Mg10InAs (space group #38), Cd incorporated on the Mg sublattice (CdMg) (site 6 of 7), Cd doping level: 10%
functional: PBE
N(E) within ~0.4 eV of E_F: 0.398 states/eV per atom

Sn2CGe (space group #8)
functional: r2SCAN
N(E) within ~0.4 eV of E_F: 0.079 states/eV per atom

Ta2NbSi6 (space group #21)
functional: PBEsol
N(E) within ~0.4 eV of E_F: 0.314 states/eV per atom

TaMo2B6 (space group #191), neutral vacancy on the B sublattice (VB) (site 2 of 2), 36-atom supercell
functional: PBEsol
N(E) within ~0.4 eV of E_F: 0.413 states/eV per atom

ordered W0.5Mo0.5Ge0.5Si1.5 (space group #99), neutral Si on the Ge site (SiGe), 24-atom supercell
functional: LDA
N(E) within ~0.4 eV of E_F: 0.153 states/eV per atom

Ta2Mo3C5 (space group #187), O incorporated on the C sublattice (OC) (site 3 of 3), O doping level: 20%
functional: r2SCAN
N(E) within ~0.4 eV of E_F: 0.430 states/eV per atom

NbWSe4 (space group #187), neutral vacancy on the W sublattice (VW), 24-atom supercell
functional: GFN1-xTB (tight binding)
N(E) within ~0.4 eV of E_F: 0.906 states/eV per atom

TaNb2WRu2 (space group #99), Bi incorporated on the Ta sublattice (BiTa), 1 of 4 replaced
functional: SCAN
N(E) within ~0.4 eV of E_F: 0.786 states/eV per atom

Ni3Cd2Sn2 (space group #12), In incorporated on the Sn sublattice (InSn), In doping level: 10%
functional: LDA
N(E) within ~0.4 eV of E_F: 0.609 states/eV per atom

ordered Hf0.5Ti0.5B2 (space group #191), neutral vacancy on the B sublattice (VB), 24-atom supercell
functional: SCAN
N(E) within ~0.4 eV of E_F: 0.240 states/eV per atom

Hf2Ti2CN3 (space group #160), neutral vacancy on the Ti sublattice (VTi) (next to 3 C and 3 N), 32-atom supercell
functional: PBEsol
N(E) within ~0.4 eV of E_F: 0.300 states/eV per atom

Ta3Nb4VC2N6 (space group Cm)
functional: PBEsol
N(E) within ~0.4 eV of E_F: 0.354 states/eV per atom
mixing enthalpy with respect to Cm Ta3Nb4VN8 and Cm Ta3Nb4VC8: -27.49 meV per atom

Ta2N (space group #162)
functional: r2SCAN
N(E) within ~0.4 eV of E_F: 0.340 states/eV per atom

Sr2HfRuO6 (space group #87), N incorporated on the O sublattice (NO) (6-fold site), N doping level: 16.7%
functional: PBE
N(E) within ~0.4 eV of E_F: 0.349 states/eV per atom
spin polarisation in the vicinity of the Fermi level: 10.21 %
net spin magnetic moment per cell: 2.074 Bohr magnetons
maximum local spin moment: 1.186 Bohr magnetons

TaMoSe3Te (space group P3m1)
functional: r2SCAN+rVV10
remark: doubtful
N(E) within ~0.4 eV of E_F: 0.407 states/eV per atom

AuIn2Sb2 (space group P-1), neutral Sb-on-Au antisite, 30-atom cell
functional: PBEsol
N(E) within ~0.4 eV of E_F: 0.407 states/eV per atom